First-principles data

orthorhombic silicon diselenide, W on the Si site (WSi), on 1 of 16 sublattice sites by HSE06+D3(BJ) (remark: doubtful: it includes the strain energy of another functional's geometry) => ΔE_sub 2.82 eV
Co-Pd-Ni compound CoPdNi2 [I-4m2, no. 119], (100) face, 3.6 Å thin film by rMS-RPBEl => DOS within ~0.2 eV of EF 1.176 states/eV per atom, DOS spin polarization near EF -70.36 %, highest spin moment of any atom 2.072 μ_B
Mg-Y-Sc compound Mg2Y3Sc, thin (101)-oriented layer, approximately 14 Å in thickness, {301}-oriented in the parent tetragonal frame, calcium in place of the outermost magnesium by DFT-PBEsol => mean nearest-neighbour distance 3.254 Å, vertical distance between the top and bottom atoms 13.34 Å, dNN between a substituted site and the rest of the film 3.560 Å
LiCa4B3N6 [Im-3m], neutral H interstitial, 28-atom cell by DFT-r2SCAN => total magnetization of the cell 1 μ_B, highest spin moment of any atom 0.154 μ_B
yttrium iron phosphide YFe4P12 [Im-3, no. 204] by DFT-HSE06 => formation energy from the elements -0.42 eV/atom
La2AsSb, thin (110)-oriented layer, film thickness ~9 Å, {100}-oriented with respect to the parent cubic axes by DFT-PBEsol => electron work function 3.76 eV
PtTe5 [Cmmm], Au substituting for Pt, 1 in 6 by DFT-r2SCAN => DOS within ~0.4 eV of EF 0.293 states/eV per atom
niobium tungsten carbide Nb2W5C7 [P-6m2, no. 187] by DFT-PBEsol => DOS within ~0.4 eV of EF 0.349 states/eV per atom, VRH shear modulus G 231.7 GPa, modulus of elasticity (Hill average) 574.5 GPa, single-crystal elastic constant C11 631.5 GPa, single-crystal elastic constant C12 245.9 GPa, single-crystal elastic constant C13 168.3 GPa
La4PdPS2 [P2/m, no. 10] by BLYP => formation energy from the elements -1.73 eV/atom
Mn-Fe-Al compound MnFeAl2 [I-4m2, no. 119], (100) face, 7.2 Å thin film by DFT-PBEsol => electron work function 4.51 eV
Sr-Au-In compound SrAu2In [R-3m, no. 166], Ge on the In site (GeIn), on 1 of 8 sublattice sites by DFT (LDA) => DOS within ~0.4 eV of EF 0.459 states/eV per atom
In2Ga2Se5Te [Cm, no. 8], atomically thin sheet, 2-layer-thick film by BEEF-vdW (remark: doubtful) => CBM depth below vacuum 5.92 eV
Be-W compound Be12W [I4/mmm, no. 139], neutral Be-site vacancy (VBe) (12-fold site), W-rich limit, 52-atom supercell by DFT-r2SCAN => defect formation energy 1.65 eV
VNiSi [Pnma], (010) surface, 7.0 Å film by DFT-PBEsol => magnetic moment per atom 0.25 μB per atom
ZrPd2Cu [Pmmn], (100) surface, 9.1 Å film by MACE-MPA-0 (machine-learned potential) => γ_surf 1.44 J m⁻²
Ni-Cu-Sn compound Ni4CuSn [C2/m, no. 12], (100) face, 11.5 Å thin film by DFT-r2SCAN => mean nearest-neighbour distance 2.460 Å, distance between the top and bottom atomic planes of the slab 9.983 Å, smallest interatomic separation 2.390 Å
In2Te [C2/m] by PBEsol+D3(BJ) => DOS within ~0.2 eV of EF 0.412 states/eV per atom
In5Ga3As4Sb4 [P1, no. 1], neutral As antisite on the Ga site (AsGa) (site 2 of 3), 32-site supercell, all Δμ = 0 relative to the elemental phases by DFT-HSE06 (remark: doubtful: it includes the strain energy of another functional's geometry) => defect formation energy 1.60 eV
Mg-Hf-Zr-Pd compound MgHfZrPd [P4mm, no. 99], Ta on the Hf site (TaHf), on 1 of 8 sublattice sites by BEEF-vdW => DOS within ~0.4 eV of EF 0.624 states/eV per atom
chalcopyrite silver aluminum telluride by DD-RSH-CAM => computed largest energy gap near the Fermi level 2.295 eV, computed highest occupied to lowest unoccupied eigenvalue gap 2.295 eV; vs measured: band gap 2.35 eV (chalcopyrite)
Ga3As2Sb (10-10) surface [P31m, no. 157], 12.3 Å thin film by DFT-r2SCAN => γ_surf 0.51 J m⁻²
CsRbCa2As2 [P4mm] by r2SCAN+rVV10 => harmonic mean of the directional hole effective masses 0.926 m_0, median optical excitation energy 4.206 eV
Ru-Rh-Pd compound RuRh2Pd [R-3m, no. 166] by vdW-DF3-opt2 (remark: doubtful: it includes the strain energy of another functional's geometry) => formation energy from the elements 0.02 eV/atom
Ti-Pt compound Ti2Pt, thin (100)-oriented layer, around 8 angstroms thick, outermost platinum swapped out for rhodium by DFT-HSE06 => electron work function 3.52 eV